First-principles data

SnZrF6 [P2/c, #13]
functional: derived from perturbation theory for the dielectric response (r2SCAN)
refractive index for light polarised along the slowest principal axis: 1.79
largest principal component of the Born dynamical charge on zirconium: 5.49 e

BiSn2Se3Br [Cm]
functional: derived from perturbation theory for the dielectric response (r2SCAN)
refractive index for light polarised along the slowest principal axis: 4.04
⟨Z*⟩(Bi): 5.66 e

Zr2MgN2I4 [C2/m, #12]
functional: derived from perturbation theory for the dielectric response (r2SCAN)
refractive index for light polarised along the slowest principal axis: 2.53
largest principal component of the Born dynamical charge on zirconium: 6.51 e

PbSb2Te4 [R-3m, #166]
functional: derived from perturbation theory for the dielectric response (r2SCAN)
refractive index for light polarised along the slowest principal axis: 5.92
⟨Z*⟩(Pb): 5.73 e

perovskite BaZrS3 [Pnma]
functional: derived from perturbation theory for the dielectric response (r2SCAN)
refractive index for light polarised along the slowest principal axis: 2.89
largest principal component of the Born dynamical charge on zirconium: 7.69 e

TlKTe2 [P63/mmc, #194]
functional: derived from perturbation theory for the dielectric response (r2SCAN)
refractive index for light polarised along the slowest principal axis: 2.57
⟨Z*⟩(Tl): 1.74 e

WZr2O6F2 [Cmm2, #35]
functional: derived from perturbation theory for the dielectric response (r2SCAN)
refractive index for light polarised along the slowest principal axis: 2.26
largest principal component of the Born dynamical charge on zirconium: 7.34 e

chalcopyrite InLiTe2
functional: derived from perturbation theory for the dielectric response (r2SCAN)
refractive index for light polarised along the slowest principal axis: 2.59
⟨Z*⟩(In): 2.68 e

Hf3Cl10 [P-1]
functional: derived from perturbation theory for the dielectric response (r2SCAN)
refractive index for light polarised along the slowest principal axis: 2.54
largest principal component of the Born dynamical charge on hafnium: 7.49 e

In2S3 [Fddd, #70]
functional: derived from perturbation theory for the dielectric response (r2SCAN)
refractive index for light polarised along the slowest principal axis: 2.71
⟨Z*⟩(In): 3.66 e

ZrCdF6 [R-3, #148]
functional: derived from perturbation theory for the dielectric response (r2SCAN)
refractive index for light polarised along the slowest principal axis: 1.54
largest principal component of the Born dynamical charge on zirconium: 4.86 e

rhombohedral Bi2Se3 [R-3m, #166]
functional: derived from perturbation theory for the dielectric response (r2SCAN)
refractive index for light polarised along the slowest principal axis: 4.25
⟨Z*⟩(Bi): 5.16 e